compound & space group & case & method & remark & result \\
\hline
gas-phase reaction NH3 + cyclo[OSiH2OSiH2OSiH2] → NH2SiH2OSiH2OSiH2OH & - & second reactant: a molecular model of a siloxane ring of three Si; surface modeled: silica & ωB97X-D3(BJ) & - & reaction entropy at 298 K and 1 bar -112.0 J/(mol K); zero-point contribution to the reaction enthalpy 5.5 kJ/mol \\
amorphous oxide with a metal composition of In:Ga:Zn = 4:1:1 & - & O atom (of a hydroxyl; neighbours Ga at 1.84 Å (which has 4 O), In at 2.20 Å (6 O); H at 0.967 Å; 0.97 Å from the defect) at interstitial H (charge -1; as a hydroxyl; nearest metals Ga at 2.5 Å, Zn at 2.7 Å, In at 2.7 Å, Zn at 3.1 Å and In at 3.2 Å) & r²SCAN ΔSCF & a learned potential made the glass; it may ionize in a larger cell; metals trap two of the electrons, and in HSE06 such forms are almost never as stable as charge +1; without the cell's charged background, about 0.2 eV higher per unit of positive charge & core-level O 1s binding-energy shift (relative to its element's mean in the defect-free film) 1.99 eV \\
interstitially incorporated Al in amorphous Ti$_{35}$Al$_{15}$N$_{50}$ & - & initial guess: largest voids, structure relaxed, mean across sites & r²SCAN & a learned potential made the glass & Bader charge of Al (at the easiest hop's saddle) 2.15 e; Bader volume of Al (at the easiest hop's saddle) 6.1 Å³; magnetic moment of Al (at the easiest hop's saddle) 0.0 μB; distance from Al to its nearest atom (at the easiest hop's saddle) 1.80 Å \\
Al3V & I4/mmm & Al on V's site paired with one V vacancy, D022 structure & r²SCAN & not checked against measurements; uses lower magnetic states in which it wasn't relaxed & binding energy (positive if they attract) (V vacancy and Al on V's site) 0.09 eV \\
(010) 180° domain wall in orthorhombic Pca21 Hf$_{0.5}$Zr$_{0.5}$O$_{2}$ & - & with the tetragonal pattern kept and the polar layers in register, cations ordered in planes that alternate along c, at +2% biaxial strain across the polar axis & HSE06 on r²SCAN+rVV10 geometries & not checked against measurements & wall energy 195.3 mJ/m²; barrier for the whole wall to move one step (with oxygen staying in its cation tetrahedron) 91.8 mJ/m² \\
otherwise hydrogen-terminated Si(001) 2x1 surface & - & reaction Cl* + H* → HCl(g) (recombinative desorption) at the two atoms of one dimer (Si-Cl and Si-H), A = 2.36 nm² per surface cell & RPBE//r²SCAN+rVV10 & not checked against measurements & reaction energy (to the separated products) 2.50 eV \\
amorphous hydrogenated silicon carbonitride (a-SiCN:H) containing 39 at.% hydrogen (Si$_{36}$N$_{22}$C$_{28}$H$_{54}$ model) & - & one Kr atom, closest guest–host pair Kr···H at 2.72 Å, in one cell's bottleneck centred 1.69 Å from the nearest atom of the glass without the guest & r²SCAN+rVV10 & the glass is a bond-switching model & length of the hop over the barrier 7.9 Å; largest net move of an atom of the glass in the hop over the barrier 0.1 Å; barrier of that single hop from its shallower side (at coarser settings) 0.59 eV; barrier of that single hop from its deeper side (at coarser settings) 0.60 eV \\
amorphous oxide with a metal composition of In:Ga:Zn = 2:1:3 & - & Zn atom (neighbours O at 1.85, 1.95 and 2.01 Å; nearest metal Zn at 3.03 Å; 3.72 Å from the defect) at an O vacancy holding one H (charge 0; as H on metal; the missing O was bonded to 3 In and 1 Zn; nearest metals In at 2.0 Å, In at 2.1 Å, Zn at 2.4 Å, Zn at 3.2 Å and Zn at 3.2 Å) & LAK on r²SCAN geometries & a learned potential made the glass; it may ionize in a larger cell; this form is never the stable one in HSE06 & net s spin on the atom (in its PAW sphere) 0.030 electrons; net p spin on the atom (in its PAW sphere) 0.035 electrons; net d spin on the atom (in its PAW sphere) 0.013 electrons \\
unsupported 8-cation-layer (011) slab cleaved from ferroelectric o-HfO$_{2}$ (Pca21) & - & polar axis along c, 1 O replaced by NH on each surface per 37 Å² cell & one-shot HSE06 on r²SCAN+rVV10 orbitals and geometries & this method missed its lab check; it may have no barrier to the lower form; sensitive to the arrangement of H; only metastable; the k-mesh can miss a band edge & ionisation energy (from the bulk band edge, polarization's positive face) 6.31 eV; ionisation energy (from the bulk band edge, polarization's negative face) 7.59 eV \\
isolated N⁰–Ga⁰ atom pair & - & lowest-energy electronic solution found, head-on encounter, energy as E$_{CM}$ & scalar-relativistic PBE0 & not checked against measurements & distance of closest approach (at 1 eV) 1.422 Å; distance of closest approach (at 3 eV) 1.338 Å; distance of closest approach (at 10 eV) 1.184 Å; distance of closest approach (at 30 eV) 0.996 Å; distance of closest approach (at 100 eV) 0.759 Å; distance of closest approach (at 300 eV) 0.558 Å \\
Pt5AgSi & P4/mmm & r2SCAN structure & LAK + Boltzmann transport with a constant mean free path & not checked against measurements & transverse orbital magnetoresistance Δρ/ρ (averaged over three axes, with field times mean free path at 100 T nm) 2.8 %; transverse orbital magnetoresistance Δρ/ρ (averaged over three axes, with field times mean free path at 1000 T nm) 54 %; longitudinal orbital magnetoresistance Δρ/ρ (averaged over three axes, with field times mean free path at 100 T nm) 1.3 %; longitudinal orbital magnetoresistance Δρ/ρ (averaged over three axes, with field times mean free path at 1000 T nm) 21 % \\
hydroxylated α-cristobalite SiO$_{2}$(101) with 4.9 single silanols per nm² & - & etch step (*O)3Si(OH) + SF4(g) → (*O)3SiF + SF3(OH)(g) (SF4 replacing OH), surface area of 1.63 nm² per cell & transition-state theory on HSE06-D3(BJ)//r²SCAN+rVV10 & r2SCAN+rVV10 missed its lab check on barriers & log10 of the rate of crossing the barrier in s⁻¹ (from the gas at 1 Torr, per free site, 25 °C) -10.8; log10 of the rate of crossing the barrier in s⁻¹ (from the gas at 1 Torr, per free site, 250 °C) -6.1; log10 of the rate of crossing the barrier in s⁻¹ (from the gas at 1 Torr, per free site, 600 °C) -3.4; log10 of the rate constant of crossing the barrier in s⁻¹ (from the adsorbed state, 25 °C) -6.7; log10 of the rate constant of crossing the barrier in s⁻¹ (from the adsorbed state, 250 °C) 0.8; log10 of the rate constant of crossing the barrier in s⁻¹ (from the adsorbed state, 600 °C) 4.8 \\
gas-phase reaction between MoOCl$_{4}$ and HI yielding the addition product Mo(OH)Cl$_{4}$I & - & - & transition-state theory with Eckart tunneling on ωB97M-V//ωB97X-D3(BJ) & not checked against measurements; may be far slower at low pressure & log10 of the reaction probability per collision (100 °C, high-pressure limit) -21.0; log10 of the reaction probability per collision (200 °C, high-pressure limit) -17.5; log10 of the reaction probability per collision (300 °C, high-pressure limit) -15.2; log10 of the reaction probability per collision (400 °C, high-pressure limit) -13.5 \\
3C-silicon carbide & - & point defect V$_{\mathrm{C}}$, lowest-energy structure taken separately for each charge & HSE & not checked against measurements & change in formation energy at a hydrostatic volume change of -1.5% (charge +2, Fermi level at the valence band top) -15 meV; change in formation energy at a hydrostatic volume change of +1.5% (charge +2, Fermi level at the valence band top) 5 meV; change in formation energy at -2% biaxial strain in the (001) plane in the most favourable orientation (charge +2, Fermi level at the valence band top) 105 meV; change in formation energy at +2% biaxial strain in the (001) plane in the most favourable orientation (charge +2, Fermi level at the valence band top) 274 meV; change in formation energy at -1% strain under uniaxial stress along [110] in the most favourable orientation (charge +2, Fermi level at the valence band top) 126 meV; change in formation energy at +1% strain under uniaxial stress along [110] in the most favourable orientation (charge +2, Fermi level at the valence band top) 77 meV \\
cubic titanium nitride & Fm$\bar{3}$m, no. 225 & randomly distributed N vacancies, concentration 6% on the nitrogen sublattice, 2.9 per 100 sites overall & GGA-PBEsol & - & typical distance from N to the nearest N 2.96 Å; typical distance from N to the nearest Ti 2.09 Å; typical distance from Ti to the nearest Ti 2.91 Å \\
oxidation of the Ga–P bond in the GaP cluster model Ga(OH)$_{2}$(H$_{2}$O)-PH$_{2}$ by H$_{2}$O$_{2}$ in aqueous solution & - & multistep oxidation in 1 M etchant with 3 extra explicit solvent waters & PBE0-D3(BJ)/SMD//B3LYP-D4 & this method missed its lab check; the metal has fewer neighbors than in many solids, so may react far more easily than its film; the metal may hold too few waters; ωB97M-V's barriers on metals are below measured ones & Gibbs energy barrier at 25 °C (largest rise from the reactants or any minimum reached first) 101.4 kJ/mol; log10 of the Eyring rate per bond in s⁻¹ (25 °C, 1 mol/L of etchant) -5.0 \\
the aqueous cleavage of the Si-N bond of Si(NH2)3-N(SiH3)2 (a cluster model of silicon nitride) by HF2⁻ with NH4⁺ & - & 3 further explicit waters, etchant at 1 mol/L, its parts already together, associative path & ωB97M-V/SMD//B3LYP-D4 & this method missed its lab check & electronic energy of the reactant complex relative to the separated reactants -57.0 kJ/mol; electronic energy of the first transition state relative to the separated reactants (Si-F forms) -43.7 kJ/mol; electronic energy of the first intermediate relative to the separated reactants (adduct) -102.2 kJ/mol; electronic energy of the second transition state relative to the separated reactants (2 H transfers) -58.7 kJ/mol; electronic energy of the second intermediate relative to the separated reactants (adduct) -93.1 kJ/mol; electronic energy of the third transition state relative to the separated reactants (Si-F forms) -75.6 kJ/mol \\
gaseous LaCp2⁺ & - & singlet, cation of: bis(cyclopentadienyl)lanthanum & ωB97X-D3(BJ) & - & Hirshfeld charge on the La atom 0.98 e; Hirshfeld charge on each cyclopentadienyl ligand 0.01 e \\
amorphous ternary oxide containing gallium and zinc in a mole ratio of 2 to 1 & - & interstitial H (charge 0; with a neutral H atom or a hole on O) & r²SCAN & not checked against measurements; a learned potential made the glass; such forms are almost never the stable ones; some sites aren't minima in HSE06 & standard deviation of the whole ESR pattern from In, Ga and H hyperfine splittings (mean over 4 sites) 14.7 mT; standard deviation of the whole ESR pattern from In, Ga and H hyperfine splittings (lowest of 4 sites) 7.9 mT; standard deviation of the whole ESR pattern from In, Ga and H hyperfine splittings (highest of 4 sites) 17.3 mT; scatter (1σ) of the standard deviation of the whole ESR pattern from In, Ga and H hyperfine splittings (over 4 sites) 4.6 mT \\
Si substituting for Zr at the 180° domain wall on (010) in ferroelectric orthorhombic (Pca2_1) ZrO$_{2}$ & - & tetragonal order retained and polar layers in registry across the DW, defect charge 0, site (0, 0, 0) of the nonpolar reference cell, 1 defect/54 Å² of DW, DW propagation by intra-tetrahedral O displacement & r²SCAN+rVV10 & not checked against measurements; the defect partly reverses its neighbours; the wall slides freely from some places & highest overall climb for the wall to pass the defect (easier direction) 0.967 eV; highest overall climb for the wall to pass the defect (harder direction) 0.967 eV \\
gaseous BHMeCl⁻ & - & doublet, anion of: chloro(methyl)borane & ωB97X-D3(BJ) & the ion is at best metastable & Hirshfeld charge on the B atom -0.24 e; Hirshfeld charge on the lone H on the central B -0.14 e; Hirshfeld charge on the methyl ligand -0.28 e; Hirshfeld charge on the Cl atom -0.34 e; Hirshfeld spin population on the B atom 0.70; Hirshfeld spin population on the lone H on the central B 0.06 \\
amorphous oxide with a metal composition of In:Ga:Zn = 1:3:6 & - & Ga atom (bonded to 5 O at 1.80 to 2.34 Å), pristine, quenched model 1 & HSE06 on r²SCAN geometries & such values missed their lab check; a learned potential made the glass & quadrupole coupling C_Q of ⁷¹Ga 24.3 MHz \\
the gas-phase dissociation SrH2⁻ → SrH + H⁻ & - & - & ωB97M-V//ωB97X-D3(BJ) & not checked against measurements & dissociation energy at 0 K 2.30 eV \\
gaseous Sb(SiMe3)2⁻ & - & anion of: bis(trimethylsilyl)antimony & ωB97M-V//ωB97X-D3(BJ) & - & ground-state spin multiplicity 1 \\
gas-phase dissociation nBuOH → CH3CH2CH2CHOH + H & - & parent molecule: 1-butanol & CCSD(T)//ωB97X-D3(BJ) & not checked against measurements & bond dissociation energy at 0 K 4.03 eV \\
reaction Al(Me-amd)(CH3)2* → Al(Me-amd)(CH3)* + CH3* on Ru(0001) & - & Me-amd: N,N'-dimethylacetamidinate & rev-vdW-DF2 & this method puts whole depositions too far uphill; a bond is so stretched that an adsorbate may be little more than its pieces & reaction energy (each species adsorbed separately) -0.53 eV \\
gas-phase reaction WCl4(NH2)2 → WCl4(NH2) + NH2 & - & - & a collision-limit estimate on CCSD(T)//PBE0-D3(BJ) & not checked against measurements & log10 of an upper bound on the high-pressure rate constant in s⁻¹ (200 °C) -4.9; log10 of an upper bound on the high-pressure rate constant in s⁻¹ (300 °C) -0.7; log10 of an upper bound on the high-pressure rate constant in s⁻¹ (400 °C) 2.3 \\
Mo(110) slab with a p(2×1) array of O adatoms in threefold-coordinated hollows (½ monolayer) & - & C atom (bonded to H, 2 C and Ru; one of 6 alike) of intact adsorbed (benzene)(1,3-cyclohexadiene)ruthenium, surface coverage 0.89 nm⁻² & r²SCAN ΔSCF on r²SCAN+rVV10 geometries & its lab check passed, but had no case like this; partly dissociated, with a bond stretched by over 18%; at best metastable, as a reacted form is lower & core-level C 1s binding energy (from the Fermi level, calibrated to one measured line) 284.26 eV \\
Y doping on the Al site in an amorphous Al$_{2}$O$_{3}$ capacitor stack with Mo(110) electrodes on both sides & - & 2.7 Å from the electrode's outer plane at interface 1, at a site bonded to 4 O, 8.9×10¹³ per cm² & LAK & one site in one model; includes a wider rearrangement of the stack; not checked against measurements & formation energy at the electrode's Fermi level (against hcp Y and fcc Al) -0.80 eV \\
gaseous RuHCl2⁺ & - & cation of: dichlorohydridoruthenium & ωB97M-V//ωB97X-D3(BJ) & - & ground-state spin multiplicity 3 \\
gaseous IrOF2 & - & name: difluorooxoiridium & ωB97M-V//ωB97X-D3(BJ) & - & Ir 5d share of the extra electron's orbital in the relaxed anion 42 %; Ir 6s share of the extra electron's orbital in the relaxed anion 27 %; O 2p share of the extra electron's orbital in the relaxed anion 16 %; F 2p share of the extra electron's orbital in the relaxed anion 13 %; root-mean-square radius of the extra electron's orbital in the relaxed anion 1.5 Å \\
bare W(110) surface & - & reaction [C6H5N]H* + Mo(NtBu)2(NMe2)2 → [C6H5N]Mo(NtBu)2(NMe2)* + HNMe2 (Mo(NtBu)2(NMe2)2 = bis(tert-butylimido)bis(dimethylamido)molybdenum) at a full inhibitor layer of aniline (bound by aniline → C6H6N* + ½ H2; 2.0 per nm²), A = 1.48 nm² per cell & optB88-vdW//r²SCAN+rVV10 & not checked against measurements; from a constrained structure, not a true saddle & transition-state energy (relative to the separated reactants) -0.82 eV; activation barrier (from the adsorbed state) 0.45 eV \\